rVV10 run on triclinic H3CdSI3 (P1), two-dimensional structure, 1-layer-thick film finished: cleavage energy Ecl = 0.21 J m⁻²
DFT (r2SCAN) run on trigonal cesium hexachlorocerate(IV) (Cs2CeCl6) (P-3m1), (0001) slab, film thickness 12.0 Å finished: valence band maximum below the vacuum level = 7.28 eV
MS-B86bl run on tetragonal intermetallic La2Rh2In (P4/mbm), (100) slab, film thickness 3.8 Å finished: electronic density of states near the Fermi level (within about 0.2 eV) = 0.691 states/eV per atom
DFT (r2SCAN) run on rhombohedral intermetallic BaCa2Mg2In2 (R-3m), Sn_In, 1/8 substitution finished: unit-cell parameter a = 5.127 Å, unit cell dimension c = 30.32 Å, average bond length at the dopant site (3 nearest neighbors) = 2.994 Å, relative change in volume per atom = -0.836 %